Simulation summary

Crystal  Case  Method  Remark  Result
5-layer stack of WSe2 in AbA BcB CbC AcA CbC stacking  anion positions in capital letters, lowest atomic plane first  r²SCAN+rVV10  not checked against measurements  site-averaged electrostatic potential difference φ_5 − φ_4 (layers indexed bottom to top) -53.4 mV; 2D electron density gained by layer 5 from layer 4 beneath it 1.50 ×10¹² cm⁻²
WS2 (6 ML, layer sequence AbA BcB AbA BcB AbA BcB)  anion positions in capital letters, lowest atomic plane first  r²SCAN+rVV10  not checked against measurements  site-averaged electrostatic potential difference φ_5 − φ_4 (layers indexed bottom to top) 54.0 mV; 2D electron density gained by layer 5 from layer 4 beneath it -1.73 ×10¹² cm⁻²; site-averaged electrostatic potential difference φ_6 − φ_5 (layers indexed bottom to top) -60.3 mV; 2D electron density gained by layer 6 from layer 5 beneath it 1.72 ×10¹² cm⁻²
5-layer stack of BN in Ab Bc Ca Ab Ba stacking  anion positions in capital letters, lowest atomic plane first  r²SCAN+rVV10  not checked against measurements  site-averaged electrostatic potential difference φ_5 − φ_4 (layers indexed bottom to top) -22.5 mV; 2D electron density gained by layer 5 from layer 4 beneath it 0.17 ×10¹² cm⁻²